{"compound": "D03 LaMg₃", "system": "(110) slab, 5.3-Å-thick slab", "method": "DFT (PBEsol)", "density of states within about 0.2 eV of the Fermi level [states/eV per atom]": 0.848}
{"compound": "titanium iridium oxide (TiIrO₄)", "system": "(100) slab, ~10 Å slab cut parallel to {110} of the tetragonal parent structure, with S occupying the outermost O sites", "method": "DFT (PBEsol)", "density of states within about 0.2 eV of the Fermi level [states/eV per atom]": 0.614}
{"compound": "hafnium titanium nitride (HfTiN)", "space_group": "Cmmm, #65", "system": "(010) slab, 15.0-Å-thick slab", "method": "DFT (PBEsol)", "density of states within about 0.2 eV of the Fermi level [states/eV per atom]": 0.744}
{"compound": "hafnium selenide (HfSe₂)", "space_group": "P6₃/mmc, #194", "method": "DFT (LDA)", "remark": "doubtful", "density of states within about 0.2 eV of the Fermi level [states/eV per atom]": 0.196}
{"compound": "Li-Al compound Li₃Al₂", "space_group": "R3̄m, #166", "system": "(0001) slab, 18.8-Å-thick slab", "method": "PBE+D3(BJ)", "density of states within about 0.2 eV of the Fermi level [states/eV per atom]": 0.387}
{"compound": "bcc Fe", "space_group": "Im3̄m, #229", "system": "(001) slab, 15.6-Å-thick slab", "method": "DFT (PBE)", "density of states within about 0.2 eV of the Fermi level [states/eV per atom]": 1.134, "spin polarisation near the Fermi level [%]": 4.18, "largest spin moment on one atom [μB]": 2.951}
{"compound": "Lu", "space_group": "P63/mmc", "system": "(0001) surface, 8.0 Å film", "method": "DFT (PBEsol)", "density of states within about 0.2 eV of the Fermi level [states/eV per atom]": 2.132}
{"compound": "CN₃Ta₂W₂", "space_group": "Imm2, #44", "system": "(100) slab, 4.4-Å-thick slab", "method": "DFT (r2SCAN)", "density of states within about 0.2 eV of the Fermi level [states/eV per atom]": 0.661}